Computed values

InGeO₃ [P3̄1m, No. 162], hydrogen in an interstitial position (Hᵢ) by r²SCAN with HSE06 band edges → ε(+1/0) − Ev 2.69 eV, Ec − ε(+1/0) 0.05 eV
Pd₃In₇ [Im3̄m, No. 229], neutral indium vacancy (V_In), site 12d at 0.25 0 0.5, In-rich by r2SCAN meta-GGA → ΔEf 1.62 eV
double perovskite Sr₂AlNbO₆, strontium-site lanthanum (La_Sr), in the growth that favours it most by r²SCAN with HSE06 band edges (remark: further charges may be stable) → formation energy ΔEf with the Fermi level at the center of the bandgap -1.27 eV
SrTaF7 [P21/m], (001) surface, ending in half a plane of F over half a plane of F and TaF2 by r2SCAN meta-GGA → calculated surface electronic gap 5.67 eV
MgO, arsenic hopping between interstitial positions, rock-salt, -1 charge state by RPA+ on HSE06's orbitals (remark: this method missed its lab check) → E_mig for diffusion in three dimensions 1.03 eV
Ag₂HgSiTe₃Se [Cm, No. 8], tellurium vacancy (V_Te), site 2a at 0.32 0 0.79 by DD-RSH-CAM (remark: further charges may be stable) → ε(+2/0) − Ev 0.40 eV, Ec − ε(+2/0) 0.71 eV
quartz (SiO₂) [P3₂21, No. 154], sodium in an interstitial position complexed with oxygen-site carbon (Naᵢ–C_O) by PBE0 → ε(0/−1) − Ev 4.74 eV
RuPS [P2₁/c, No. 14], sulfur-site bromine (Br_S), in the growth that favours it most by r²SCAN with HSE06 band edges → formation energy (charge +1, Fermi level at VBM) 1.65 eV, formation energy (charge 0, Fermi level at VBM) 2.49 eV, formation energy (charge -1, Fermi level at VBM) 3.60 eV